Simulation summary

According to PET-OMat-S (machine-learned potential), a neutral germanium-site vacancy (site 3 of 5) in Ge5Si2C (space group P3m1, trigonal) (32-site supercell, all Δμ = 0 relative to the elemental phases) has an energy of formation of 2.51 eV.
According to PBEsol, a (0001) slab of InGaO3 (space group R-3, rhombohedral) (d_slab = 14.1 Å) has a computed band-gap energy of 1.70 eV. In experiments on bulk InGaO3 (β-Ga2O3 type, C2/m), the band gap is 3.3 eV (approximate).
At the r2SCAN level, ordered Ta0.125Nb0.875N (space group Fmm2, orthorhombic) shows a density of electronic states g(E) within roughly 0.4 eV on either side of the Fermi level of 0.091 states/eV per atom.
At the PBEsol level, a (110) film of HgTe (about 12 Å thick) shows a unit-cell parameter a of 4.604 Å, a unit cell dimension b of 6.510 Å, an avg. NN distance r_NN of 2.779 Å and a thickness d from the bottommost to the topmost atom of 9.641 Å.
According to HSE06@PBE, K8ZnHgP2As2 (space group Pm, monoclinic) has a computed band-gap energy of 1.48 eV.
At the MACE-MPA-0 (machine-learned potential) level, Zr substituting for Bi (site 2 of 2) in PbBi2SnO6 (space group R3) (1 in 8) shows a substitution energy of -6.27 eV.
According to PBE, a neutral oxygen-site vacancy (next to 2 Mg and 2 Zn) in ordered Mg0.25Zn0.75O (space group Amm2, orthorhombic) (32-site supercell, all Δμ = 0 relative to the elemental phases) has an energy of formation of 4.76 eV.
At the PBE level, Hf3TiCN3 (space group P4mm) shows a density of electronic states g(E) within roughly 0.4 eV on either side of the Fermi level of 0.317 states/eV per atom.